Simulation summary

VAs2 (20-1) surface [C2/m]
functional: PET-MAD (on structures that it relaxed, not DFT)
MLIP activation barrier Ea for H2 dissociation from the gas phase at MLIP-optimized geometries: 0.42 eV
H2 dissociation barrier from the adsorbed state, with energies and relaxed structures from a machine-learned interatomic potential: 0.48 eV